| Compound | Symmetry | Case | Functional | Remark | Result | measured |
|---|---|---|---|---|---|---|
| CaPt3Si | I4mm | neutral O interstitial, 25-atom cell | DFT-HSE06 | - | density of states within about 0.4 eV of the Fermi level 0.196 states/eV per atom | - |
| Ti<sub>4</sub>PdS<sub>8</sub> | F-43m, cubic | neutral Pd vacancy, vs. pure elements, 52 atoms/cell | DFT-HSE06 | doubtful: it includes the strain energy of another functional's geometry | formation energy 0.12 eV | - |
| Mg<sub>2</sub>Y<sub>2</sub>Rh<sub>4</sub>Sn<sub>3</sub>Si | Cm, monoclinic | - | DFT-PBEsol | - | density of states within about 0.4 eV of the Fermi level 0.486 states/eV per atom; energy of mixing from MgYRh2Sn2 and MgYRh2Si2 in the P-3m1 structure 0.681 meV/atom | - |
| Al<sub>2</sub>BAs<sub>3</sub> | I-4m2, tetragonal | neutral B vacancy, periodic cell with 30 atoms | DFT-HSE06 | - | calculated widest gap near the Fermi level 1.468 eV; calculated gap between filled and empty levels 0.000 eV | - |
| strontium hafnium oxide (SrHfO<sub>3</sub>) | Cmcm, orthorhombic | - | rVV10 | - | calculated widest gap near the Fermi level 4.014 eV; calculated gap between filled and empty levels 4.014 eV | SrHfO3 (cubic perovskite, Pm-3m): band gap 6.1 eV |
| Mg3SSe2 | Cc | (010) surface, 6.2 Å film | DFT-PBEsol | - | surface energy 0.58 J/m² | - |
| MgCdS<sub>2</sub> (11-20) | R3m, rhombohedral | t<sub>film</sub> = 6.1 Å | HISS | - | ionization energy 6.97 eV | - |
| CaNiCN | P4/nmm, tetragonal | - | DFT (LDA) | doubtful: it includes the strain energy of another functional's geometry | formation energy -0.72 eV per atom | - |
| AlBiSe | P21/m | sheet, 2 layers | r²SCAN+D3(BJ) | - | electron affinity 3.45 eV | - |
| Nb<sub>5</sub>Rh | P2/m, monoclinic | - | DFT-HSE06 | - | calculated band gap 0.00 eV | - |
| YZrAs | P4/nmm, tetragonal | Bi atom occupying an As lattice site, 1 of 8 replaced | SG4 | - | density of states within about 0.4 eV of the Fermi level 0.798 states/eV per atom | - |
| SnGe<sub>4</sub>Si | Pm, monoclinic | In atom occupying a Sn lattice site (next to 3 Ge and 1 Si), 1 of 4 replaced | DFT-r2SCAN | - | substitution energy 0.26 eV | - |
| tetragonal ThCs2Br5I | I4mm | - | DFT-HSE06 | - | calculated widest gap near the Fermi level 4.863 eV; calculated gap between filled and empty levels 4.863 eV | - |
| Ba<sub>4</sub>Bi<sub>2</sub>S | C2/m, monoclinic | neutral interstitial S, vs. pure elements, 28 atoms/cell | PBEsol+D3(BJ) | doubtful: it includes the strain energy of another functional's geometry | formation energy -2.26 eV | - |
| LaRh2P2 | P4/nmm | - | DFT-HSE06 | - | calculated band gap 0.00 eV | - |
| BaAg6P2 | P4/mmm | K substituting for Ba, 1 in 4 | DFT-PBEsol | - | density of states within about 0.4 eV of the Fermi level 0.318 states/eV per atom | - |